Simulation summary

[mBJ] In2GaAl2N5 (R3m): orientationally averaged effective hole mass (harmonic average) = 0.705 m0
[GLLB-SC] cubic perovskite SrSnO3, on the lattice of BaSnO3 (remark: doubtful): orientationally averaged effective hole mass (harmonic average) = 1.343 m0
[GGA-PBEsol] insoluble anhydrite (CaSO4), -0.5% biaxial strain in the (100) plane (remark: doubtful): orientationally averaged effective hole mass (harmonic average) = 3.606 m0
[WC] trigonal Mg2Cd4S3Se3 (P3m1, no. 156): orientationally averaged effective hole mass (harmonic average) = 0.371 m0
[PBE+D3(BJ)] monoclinic CuAlBr4 (C2/m, no. 12) (remark: doubtful): orientationally averaged effective hole mass (harmonic average) = 2.104 m0
[GLLB-SC] GeSi3O8 (Cmmm), +3% biaxial strain in the (001) plane: orientationally averaged effective hole mass (harmonic average) = 1.778 m0
[GGA-PBEsol] rhombohedral BaMgTi2O6 (R3m, no. 160): orientationally averaged effective hole mass (harmonic average) = 1.378 m0
[GGA-PBE] monoclinic InScAlN3 (Cm, no. 8), on the lattice of InGaAlN3: orientationally averaged effective hole mass (harmonic average) = 1.507 m0
[GGA-PBEsol] rhombohedral CaAl2ZrO6 (R32, no. 155), at 4.5 GPa: orientationally averaged effective hole mass (harmonic average) = 0.972 m0
[DFT-LDA] monoclinic ordered Ge0.5Si0.5O2 (C2, no. 5) (remark: doubtful): orientationally averaged effective hole mass (harmonic average) = 3.141 m0
[BLYP] Ruddlesden-Popper Sr2ZrO4: orientationally averaged effective hole mass (harmonic average) = 1.540 m0
[GGA-PBE] orthorhombic ordered W0.75Mo0.25O3 (Pmmm, no. 47) (remark: doubtful): orientationally averaged effective hole mass (harmonic average) = 1.917 m0
[PBE+D3(BJ)] orthorhombic Bi2S3 (Pnma, no. 62), -2% uniaxial strain along [010] (remark: doubtful): orientationally averaged effective hole mass (harmonic average) = 1.487 m0
[GFN1-xTB (tight binding)] monoclinic ordered W0.25Mo0.75S1.5Se0.5 (Cm, no. 8) (remark: doubtful: it relaxed to a cell whose proportions differ from the given one's by over 8%): orientationally averaged effective hole mass (harmonic average) = 0.896 m0
[GGA-PBE] La2PbHfO6 (R-3): orientationally averaged effective hole mass (harmonic average) = 0.964 m0
[r2SCAN meta-GGA] tetragonal MgSnSe2 (P4/nmm, no. 129): orientationally averaged effective hole mass (harmonic average) = 0.860 m0
[GGA-PBE] cubic ordered Cs0.5Rb0.5CdF3 (Fm-3m, no. 225), -2% uniaxial strain along [111] (remark: doubtful): orientationally averaged effective hole mass (harmonic average) = 1.009 m0
[LAK] monoclinic ordered Mg0.75Zn0.25S (C2/m, no. 12), -1.2% biaxial strain in the (010) plane (remark: doubtful): orientationally averaged effective hole mass (harmonic average) = 0.738 m0
[PBE+D3] cubic K2SeBr6 (Fm-3m, no. 225), +2% uniaxial strain along [111] (remark: doubtful): orientationally averaged effective hole mass (harmonic average) = 1.076 m0
[mBJ] trigonal LaYO3 (P3m1, no. 156), +4.5% biaxial strain in the (10-10) plane, other dimensions held (remark: doubtful): orientationally averaged effective hole mass (harmonic average) = 1.792 m0
[GGA-PBEsol] orthorhombic ordered ZrSi0.5Ge0.5O4 (Imm2, no. 44): orientationally averaged effective hole mass (harmonic average) = 1.740 m0
[GGA-PBEsol] ScGaP2O8 (P-4) (remark: doubtful): orientationally averaged effective hole mass (harmonic average) = 5.691 m0
[GGA-PBE] orthorhombic Co2HfWO8 (Amm2, no. 38) (remark: not the ground state; doubtful: the gap is so narrow that the bands may be inverted): orientationally averaged effective hole mass (harmonic average) = 4.302 m0
[GGA-PBE] hexagonal InGaO3 (P63/mmc, no. 194): orientationally averaged effective hole mass (harmonic average) = 1.559 m0